Calculated properties

At the r2SCAN shifted to the HSE06 gap level, 27R-silicon carbide (R3m) shows a refractive index at 589 nm (E ⊥ c) of 2.55 and a refractive index for 589 nm light polarised parallel to the c-axis of 2.60. In experiments on SiC (6H, P63mc), the refractive index is 2.55 (in the basal plane, 300 K, infrared) and the refractive index is 2.6639 (at 691 nm, along c, prism).

According to r2SCAN shifted to the HSE06 gap, ZnAu<sub>2</sub>O<sub>4</sub> (I4<sub>1</sub>/a) has a refractive index at 589 nm (E ⊥ c) of 2.77 and a refractive index for 589 nm light polarised parallel to the c-axis of 2.91.